Simulation summary

According to r2SCAN+SOC, p-type transport in rhenium dioxytrifluoride (P21/c, No. 14) (remark: The holes are so heavy that they may hop rather than move in bands, which the calculation assumes) has a thermoelectric power at 300 K and a carrier density of 1e+18 cm⁻³ of 808 μV K⁻¹, a thermoelectric power at 300 K and a carrier density of 1e+19 cm⁻³ of 609 μV K⁻¹, a thermoelectric power at 300 K and a carrier density of 1e+20 cm⁻³ of 411 μV K⁻¹ and a thermoelectric power at 300 K and a carrier density of 1e+21 cm⁻³ of 217 μV K⁻¹.